DFT results

DFT-PBEsol gives neutral Sc on the Zr site (ScZr) in ZrSc$_3$O [No. 221] (supercell size: 35 atoms) a DOS near E$_F$ (about ±0.4 eV) of 1.220 states/eV per atom.

DFT-HSE06 gives Ga$_6$Au$_3$Sr$_2$ [No. 189] a DOS near E$_F$ (about ±0.4 eV) of 0.341 states/eV per atom.

r2SCAN+rVV10 predicts that a substitutional Co impurity at the Pd site (CoPd) (site 2 of 2) in Pd$_6$FeHf [No. 194] (on 1 of 24 sublattice sites) has a DOS near E$_F$ (about ±0.4 eV) of 0.457 states/eV per atom, a spin polarization near E$_F$ of -31.11 %, a cell spin magnetic moment of 18.8 Bohr magnetons and a largest local spin magnetic moment μ$_{spin}$ of 3.670 Bohr magnetons.

DFT-HSE06 gives a substitutional P impurity at the Te site (PTe) (next to 3 Ti) in MnTiTe$_4$ [No. 164] (on 1 of 16 sublattice sites) a DOS near E$_F$ (about ±0.4 eV) of 0.281 states/eV per atom, a spin polarization near E$_F$ of 51.60 %, a cell spin magnetic moment of 11.72 Bohr magnetons and a largest local spin magnetic moment μ$_{spin}$ of 4.019 Bohr magnetons.

DFT-PBEsol gives Zn$_3$Ag$_2$Au$_6$ [No. 12] a DOS near E$_F$ (about ±0.4 eV) of 0.256 states/eV per atom.

HISS+SOC predicts that Al$_8$Cu$_2$Ni$_2$W$_3$Ru [No. 69] has a DOS near E$_F$ (about ±0.4 eV) of 0.319 states/eV per atom.

BLYP gives Au$_3$Ni$_3$Te$_8$ [No. 166] a DOS near E$_F$ (about ±0.4 eV) of 0.644 states/eV per atom.

DFT-PBEsol gives GaRh$_2$Hf [No. 139] a DOS near E$_F$ (about ±0.4 eV) of 0.286 states/eV per atom.

DFT-PBEsol predicts that a substitutional Li impurity at the Au site (LiAu) in ZnAg$_7$Au$_3$ [No. 143] (on 1 of 9 sublattice sites) (remark: doubtful) has a DOS near E$_F$ (about ±0.4 eV) of 0.251 states/eV per atom.

SOGGA predicts that neutral P on the Co site (PCo) in RuCoP$_2$ [No. 11] (supercell size: 32 atoms) has a DOS near E$_F$ (about ±0.4 eV) of 0.447 states/eV per atom.

DFT-HSE06 predicts that CoRu$_5$ [No. 164] has a DOS near E$_F$ (about ±0.4 eV) of 0.645 states/eV per atom, a spin polarization near E$_F$ of 0.31 % and a largest local spin magnetic moment μ$_{spin}$ of 2.296 Bohr magnetons.

HSE12s gives Ta$_2$Si [No. 140] a DOS near E$_F$ (about ±0.4 eV) of 0.439 states/eV per atom.

DFT (LDA) predicts that Ni$_4$ZrP$_2$ [No. 136] has a DOS near E$_F$ (about ±0.4 eV) of 0.712 states/eV per atom.

HISS gives full-Heusler HfNi2Sn [Fm-3m] a DOS near E$_F$ (about ±0.4 eV) of 0.276 states/eV per atom.

BEEF-vdW gives Al$_3$Cu$_3$Ni$_3$Nb$_2$Ti [No. 44] a DOS near E$_F$ (about ±0.4 eV) of 0.474 states/eV per atom and a mixing energy relative to TiNiCuAl and NbNiCuAl in the F$\bar{4}$3m structure of -14.27 meV per atom.

HSEsol predicts that neutral Se on the Pt site (SePt) (site 2 of 3) in Pt$_5$Se$_8$Te$_2$ [No. 164] (supercell size: 45 atoms) has a DOS near E$_F$ (about ±0.4 eV) of 0.199 states/eV per atom.

r2SCAN+D3(BJ)-ATM gives a substitutional Te impurity at the Se site (TeSe) in a sheet of Ta$_2$BSe$_2$ (on 1 of 14 sublattice sites) a DOS near E$_F$ (about ±0.4 eV) of 0.319 states/eV per atom.

DFT-PBEsol predicts that a substitutional W impurity at the Pt site (W$_{\mathrm{Pt}}$) in Pt$_3$V [No. 221] (on 1 of 24 sublattice sites) has a DOS near E$_F$ (about ±0.4 eV) of 1.042 states/eV per atom, a spin polarization near E$_F$ of 53.06 % and a largest local spin magnetic moment μ$_{spin}$ of 1.417 Bohr magnetons.

DFT-HSE06 predicts that the neutral Ir vacancy (VIr) (site 1 of 2) in Ir$_3$Mg [No. 139] (supercell size: 32 atoms) has a DOS near E$_F$ (about ±0.4 eV) of 0.584 states/eV per atom.

rMS-RPBEl predicts that B2 GaCo [No. 221] has a DOS near E$_F$ (about ±0.4 eV) of 0.600 states/eV per atom.

DFT (LDA) predicts that a substitutional Pt impurity at the Nb site (PtNb) in 1T-NbS$_2$ (on 1 of 9 sublattice sites) has a DOS near E$_F$ (about ±0.4 eV) of 0.498 states/eV per atom.

LAK predicts that a substitutional Rh impurity at the Co site (RhCo) in CoMgGe [No. 129] (on 1 of 8 sublattice sites) has a DOS near E$_F$ (about ±0.4 eV) of 0.443 states/eV per atom.

DFT-PBEsol gives CoCr$_{15}$Mo$_4$Sc$_4$ [No. 160] a DOS near E$_F$ (about ±0.4 eV) of 0.952 states/eV per atom.

DFT (LDA) predicts that a substitutional Sn impurity at the W site (SnW) in Rh$_3$W [No. 194] (on 1 of 6 sublattice sites) has a DOS near E$_F$ (about ±0.4 eV) of 0.715 states/eV per atom.

SCAN+rVV10 gives Ti$_5$Hf$_2$N$_7$ [No. 166] a DOS near E$_F$ (about ±0.4 eV) of 0.384 states/eV per atom.

optB88-vdW predicts that neutral Ag on the Pt site (AgPt) in AgPt$_2$Mo$_9$ [No. 10] (supercell size: 24 atoms) has a DOS near E$_F$ (about ±0.4 eV) of 0.755 states/eV per atom.

DFT-r2SCAN predicts that Na substituting for Ni (14-fold site) in Ti3Ni4 [R-3] (1 in 16) has a DOS near E$_F$ (about ±0.4 eV) of 0.867 states/eV per atom.

DFT-HSE06 gives a substitutional Pt impurity at the Ir site (PtIr) in IrBa$_2$O$_6$ [No. 186] (on 1 of 4 sublattice sites) (remark: doubtful: the cell isn't fully relaxed) a DOS near E$_F$ (about ±0.4 eV) of 0.492 states/eV per atom.

r2SCAN+rVV10 gives Lu substituting for U in UV2 [Fd-3m] (1 in 8) a DOS near E$_F$ (about ±0.4 eV) of 1.601 states/eV per atom.

SOGGA gives Fe$_3$ZrB$_2$ [No. 191] a DOS near E$_F$ (about ±0.4 eV) of 0.788 states/eV per atom, a spin polarization near E$_F$ of -44.15 % and a largest local spin magnetic moment μ$_{spin}$ of 1.195 Bohr magnetons.

DFT-PBEsol gives the neutral Cu vacancy (VCu) in Cu$_4$IrHf [No. 216] (supercell size: 24 atoms) a DOS near E$_F$ (about ±0.4 eV) of 0.616 states/eV per atom.

DFT-PBEsol gives a substitutional Bi impurity at the Sn site (BiSn) (site 2 of 3) in Sn$_4$AgPt$_3$La$_2$ [No. 115] (on 1 of 16 sublattice sites) a DOS near E$_F$ (about ±0.4 eV) of 0.473 states/eV per atom.